Calculated properties

r²SCAN on HSE06 geometries run on beta-Si3N4, Zn_Si defect, charge 0, spin 1, about Cs symmetry finished: net spin on all the N atoms = 1.98 electrons, net spin on all the Si atoms = -0.01 electrons, net spin on all the Zn atoms = 0.04 electrons